DFT results

We ran MACE-MPA-0 (machine-learned potential) on L12 PdPt3 and found that its bulk modulus is 227 GPa. We ran PBEsol on the (101) surface of SrFe2As2 (space group I4/mmm) (3.7 Å film) (remark: doubtful) and found that its mean distance to the nearest neighbour is 2.435 Å, its distance between the film's outermost nuclei is 3.400 Å and its shortest distance between two atoms is 2.250 Å. We ran PBEsol on tetragonal Bi2TiAlO6 (space group No. 107) and found that its volume is 12.3 Å³ per atom. We ran optB86b-vdW on monoclinic CSi3 (space group No. 6) and found that its density of states within about 0.4 eV of the Fermi level is 0.178 states/eV per atom.